DFT results

Compound	Symmetry	Functional	Remark	Enthalpy of mixing ΔH_mix from the P-3m1 end members Ba2H3Br and Sr2H3Br [meV/atom]
Ba3SrH6Br2	Cm	DFT-HSE06	doubtful: it includes the strain energy of another functional's geometry	5.977